First-principles data

According to DFT-r2SCAN, an interstitial hydrogen atom adjacent to a zirconium-site vacancy in ZrSiO₄ (space group I4₁/amd) (charge -1, C1 symmetry, local vibrational mode: the 3rd highest of 3, in a phonon gap) (remark: its lab check passed, but had no case like this; may lie within the host's longitudinal optical band) has an isotopic shift in harmonic frequency when the defect's ¹⁶O is replaced by ¹⁸O of -7.6 1/cm.
At the r2SCAN+rVV10 on rescaled r2SCAN geometries level, I migration by the interstitial mechanism in Pt (space group Fm-3m) (on the way I takes a site of Pt and pushes that atom out) (remark: not checked against measurements; run without spin, though r2SCAN would give the crystal moments; the small cell strains the interstitial, raising its energy; the small cell strains the saddle, raising its energy) shows a 3D migration energy barrier E_m without zero-point correction of 0.52 eV and an energy barrier to diffusion in 3D with zero-point vibrational energy from r2SCAN of 0.51 eV.